Calculated properties

At the r2SCAN level, a Ga atom (with a share of the trapped electrons; neighbours O at 1.85, 1.87 and 1.92 Å; nearest metal In at 2.78 Å; 1.47 Å from the defect) at an O vacancy (charge 0; the missing O was bonded to 1 In, 1 Ga and 1 Zn; nearest metals Ga at 1.5 Å, In at 1.9 Å, Zn at 2.2 Å, Ga at 3.3 Å and Ga at 3.4 Å) in low-density non-crystalline InGaZnO$_4$ (mass density 4.75 g/cm³) (remark: such values missed their lab check; a learned potential made the glass) shows a C_Q (e²qQ/h) of ⁷¹Ga of -12.5 MHz and a quadrupolar asymmetry of 0.74.